Calculated properties

We ran a dielectric-dependent hybrid with spin–orbit coupling on the LaScO3/YLu0.75Ga0.25O3 heterojunction on a (001) YLu0.75Ga0.25O3 substrate and found that its hole barrier from the first layer into the second is -0.350 eV, its theoretical first layer's gap is 6.194 eV and its theoretical second layer's gap is 5.910 eV.
We ran a dielectric-dependent hybrid with spin–orbit coupling on AgNbO3/KTa0.25Sb0.75O3 on SrTiO3(001) and found that its hole barrier from the first layer into the second is 1.442 eV, its theoretical first layer's gap is 2.178 eV and its theoretical second layer's gap is 3.582 eV.
When KTaO3/KTa0.75Nb0.25O3 on SrHfO3(001) is calculated with a dielectric-dependent hybrid with spin–orbit coupling, the hole barrier from the first layer into the second is -0.056 eV, the theoretical first layer's gap is 3.568 eV and the theoretical second layer's gap is 3.248 eV.
We ran HSE06 with spin–orbit coupling on the Mg$_{0.9375}$Hg$_{0.0625}$S/Ge heterojunction on a (110) Ge substrate and found that its hole barrier from the first layer into the second is -2.915 eV, its theoretical first layer's gap is 3.793 eV and its theoretical second layer's gap is 0.716 eV.
We ran a dielectric-dependent hybrid with spin–orbit coupling on the LaScO$_3$/PbZrO$_3$ heterojunction on a (001) BaSnO$_3$ substrate and found that its hole barrier from the first layer into the second is -0.754 eV, its theoretical first layer's gap is 6.044 eV and its theoretical second layer's gap is 3.521 eV.
We ran HSE06 with spin–orbit coupling on the Al$_{0.3125}$In$_{0.6875}$As/ZnTe heterojunction on a (110) InAs substrate and found that its hole barrier from the first layer into the second is 0.070 eV, its theoretical first layer's gap is 0.647 eV and its theoretical second layer's gap is 1.990 eV.
We ran HSE06 with spin–orbit coupling on the Zn$_{0.375}$Mg$_{0.625}$S$_{0.75}$Se$_{0.25}$/Ge heterojunction on a (110) GaAs substrate and found that its hole barrier from the first layer into the second is -2.500 eV, its theoretical first layer's gap is 3.490 eV and its theoretical second layer's gap is 0.711 eV.
We ran HSE06 with spin–orbit coupling on the In$_{0.4375}$Ga$_{0.5625}$P$_{0.3125}$Sb$_{0.6875}$/InP heterojunction on a (001) InP substrate and found that its hole barrier from the first layer into the second is 1.100 eV and its theoretical second layer's gap is 1.384 eV.
When the GaN/In$_{0.0625}$Al$_{0.5625}$Ga$_{0.375}$N heterojunction on a (10−10) GaN substrate is calculated with HSE06 with spin–orbit coupling (remark: this method failed a lab check: barrier for holes), the hole barrier from the first layer into the second is 0.219 eV.
We ran a dielectric-dependent hybrid with spin–orbit coupling on the KTaO$_3$/SrHfO$_3$ heterojunction on a (001) SrHfO$_3$ substrate and found that its hole barrier from the first layer into the second is 0.513 eV, its theoretical first layer's gap is 3.568 eV and its theoretical second layer's gap is 6.437 eV.
When the β-AlGaO$_3$/β-Ga$_{1.25}$Al$_{0.75}$O$_3$ heterojunction on a (010) β-Al$_{0.25}$Ga$_{1.75}$O$_3$ substrate is calculated with a dielectric-dependent hybrid with spin–orbit coupling (remark: this method failed a lab check: barrier for holes), the hole barrier from the first layer into the second is -0.024 eV.
When the In$_{0.0625}$Al$_{0.8125}$Ga$_{0.125}$N/Ga$_{0.0625}$Al$_{0.9375}$N heterojunction on a (0001) AlN substrate is calculated with HSE06 with spin–orbit coupling (remark: this method failed a lab check: barrier for holes), the hole barrier from the first layer into the second is 0.212 eV.
When the SrTiO$_3$/La$_{0.5}$Y$_{0.5}$Al$_{0.25}$Sc$_{0.75}$O$_3$ heterojunction on a (001) La$_{0.5}$Y$_{0.5}$Al$_{0.25}$Sc$_{0.75}$O$_3$ substrate is calculated with a dielectric-dependent hybrid with spin–orbit coupling, the hole barrier from the first layer into the second is 0.265 eV, the theoretical first layer's gap is 3.431 eV and the theoretical second layer's gap is 6.431 eV.
When the Ca$_{0.5}$Pb$_{0.5}$Zr$_{0.25}$Hf$_{0.75}$O$_3$/SrZrO$_3$ heterojunction on a (001) SrZrO$_3$ substrate is calculated with a dielectric-dependent hybrid with spin–orbit coupling, the hole barrier from the first layer into the second is 1.368 eV, the theoretical first layer's gap is 4.430 eV and the theoretical second layer's gap is 5.925 eV.
When the PbTi$_{0.25}$Hf$_{0.75}$O$_3$/PbHfO$_3$ heterojunction on a (001) La$_{0.5}$Y$_{0.5}$ScO$_3$ substrate is calculated with a dielectric-dependent hybrid with spin–orbit coupling, the hole barrier from the first layer into the second is 0.132 eV, the theoretical first layer's gap is 3.008 eV and the theoretical second layer's gap is 3.059 eV.
We ran a dielectric-dependent hybrid with spin–orbit coupling on the β-Ga$_2$O$_3$/β-Al$_{0.5}$In$_{0.25}$Ga$_{1.25}$O$_3$ heterojunction on a (001) β-Al$_{0.5}$In$_{0.25}$Ga$_{1.25}$O$_3$ substrate (remark: this method failed a lab check: barrier for holes) and found that its hole barrier from the first layer into the second is -0.069 eV.
When the GaN/Ga0.8125Al0.1875N heterojunction on a (0001) Ga0.8125Al0.1875N substrate is calculated with HSE06 with spin–orbit coupling (remark: this method failed a lab check: barrier for holes), the hole barrier from the first layer into the second is 0.145 eV.
When the ZnSe$_{0.5625}$S$_{0.4375}$/GaAs heterojunction on a (110) GaAs substrate is calculated with HSE06 with spin–orbit coupling, the hole barrier from the first layer into the second is -1.118 eV, the theoretical first layer's gap is 2.427 eV and the theoretical second layer's gap is 1.304 eV.
We ran HSE06 with spin–orbit coupling on GaAs/Zn0.8125Mg0.1875S0.4375Se0.5625 on GaAs(110) and found that its hole barrier from the first layer into the second is 1.329 eV, its theoretical first layer's gap is 1.304 eV and its theoretical second layer's gap is 2.699 eV.
We ran HSE06 with spin–orbit coupling on the Zn$_{0.0625}$Mg$_{0.9375}$S$_{0.4375}$Se$_{0.5625}$/In$_{0.8125}$Al$_{0.1875}$As$_{0.125}$P$_{0.875}$ heterojunction on a (110) ZnS$_{0.375}$Te$_{0.625}$ substrate and found that its hole barrier from the first layer into the second is -1.543 eV, its theoretical first layer's gap is 3.637 eV and its theoretical second layer's gap is 1.672 eV.
When the Bi$_{0.5}$La$_{0.5}$LuO$_3$/BaSn$_{0.5}$Zr$_{0.5}$O$_3$ heterojunction on a (001) LaLuO$_3$ substrate is calculated with a dielectric-dependent hybrid with spin–orbit coupling, the hole barrier from the first layer into the second is 1.156 eV, the theoretical first layer's gap is 3.992 eV and the theoretical second layer's gap is 6.369 eV.
We ran a dielectric-dependent hybrid with spin–orbit coupling on β-Al0.75In0.25GaO3/β-Al0.25Ga1.75O3 on β-Al0.25Ga1.75O3(010) (remark: this method failed a lab check: barrier for holes) and found that its hole barrier from the first layer into the second is -0.024 eV.
We ran HSE06 with spin–orbit coupling on the In$_{0.0625}$Ga$_{0.9375}$As$_{0.0625}$P$_{0.5}$Sb$_{0.4375}$/Ge heterojunction on a (110) Ge substrate and found that its hole barrier from the first layer into the second is -0.233 eV, its theoretical first layer's gap is 1.082 eV and its theoretical second layer's gap is 0.716 eV.
When the NaSb0.5Ta0.5O3/Ag0.5K0.5TaO3 heterojunction grown on BiAl0.75Sc0.25O3(001) is calculated with a dielectric-dependent hybrid with spin–orbit coupling, the hole barrier from the first layer into the second is -1.190 eV, the theoretical first layer's gap is 5.525 eV and the theoretical second layer's gap is 3.246 eV.
When the β-Ga1.25Al0.75O3/β-In0.5Al1.5O3 heterojunction on a (−201) β-Ga1.25Al0.75O3 substrate is calculated with a dielectric-dependent hybrid with spin–orbit coupling (remark: this method failed a lab check: barrier for holes), the hole barrier from the first layer into the second is -0.160 eV.
We ran a dielectric-dependent hybrid with spin–orbit coupling on the Sr$_{0.5}$Ba$_{0.5}$TiO$_3$/Ca$_{0.5}$Ba$_{0.5}$HfO$_3$ heterojunction on a (001) K$_{0.5}$Ag$_{0.5}$NbO$_3$ substrate and found that its hole barrier from the first layer into the second is 0.594 eV, its theoretical first layer's gap is 3.271 eV and its theoretical second layer's gap is 5.861 eV.
We ran HSE06 with spin–orbit coupling on the AlN/Al$_{0.875}$In$_{0.125}$N heterojunction on a (0001) Al$_{0.1875}$Ga$_{0.8125}$N substrate (remark: this method failed a lab check: barrier for holes) and found that its hole barrier from the first layer into the second is -0.031 eV.
When the β-Ga$_{1.5}$In$_{0.5}$O$_3$/β-Al$_{0.25}$In$_{0.5}$Ga$_{1.25}$O$_3$ heterojunction on a (001) β-Al$_{0.25}$In$_{0.5}$Ga$_{1.25}$O$_3$ substrate is calculated with a dielectric-dependent hybrid with spin–orbit coupling (remark: this method failed a lab check: barrier for holes), the hole barrier from the first layer into the second is -0.073 eV.
We ran HSE06 with spin–orbit coupling on Zn0.8125Cd0.1875S0.625Se0.375/In0.4375Al0.5625As0.375P0.625 on Ge(110) and found that its hole barrier from the first layer into the second is -0.766 eV, its theoretical first layer's gap is 2.413 eV and its theoretical second layer's gap is 1.868 eV.
When the Al$_{0.3125}$Ga$_{0.6875}$As$_{0.9375}$Sb$_{0.0625}$/Hg$_{0.4375}$Zn$_{0.5}$Mg$_{0.0625}$S$_{0.875}$Te$_{0.125}$ heterojunction on a (110) GaAs substrate is calculated with HSE06 with spin–orbit coupling, the hole barrier from the first layer into the second is 0.676 eV, the theoretical first layer's gap is 1.569 eV and the theoretical second layer's gap is 1.377 eV.
When the LaGaO3/Bi0.5Y0.5ScO3 heterojunction on a (001) Bi0.5Y0.5ScO3 substrate is calculated with a dielectric-dependent hybrid with spin–orbit coupling, the hole barrier from the first layer into the second is -0.897 eV, the theoretical first layer's gap is 5.478 eV and the theoretical second layer's gap is 4.198 eV.
Experimentally, the interface of SrTiO3 with LaAlO3 has a valence band offset of 0.15 eV (LaAlO3's edge is the higher). When the SrTiO$_3$/LaAlO$_3$ heterojunction on a (001) NdGaO$_3$ substrate is calculated with a dielectric-dependent hybrid with spin–orbit coupling, the hole barrier from the first layer into the second is 0.184 eV, the theoretical first layer's gap is 3.520 eV and the theoretical second layer's gap is 5.436 eV.